Calculated properties

ωB97X-D3(BJ) gives gaseous SbH2(NEt2) (name: (diethylamido)dihydridoantimony) a shortest center-to-ligand Sb-H distance of 1.704 Å, a longest Sb–H distance from the central atom to a ligand of 1.718 Å, a Sb–N distance of 2.022 Å, a H–Sb–H interatomic angle of 91 degrees, a narrowest H–Sb–N angle of 97 degrees and a widest H–Sb–N angle of 98 degrees.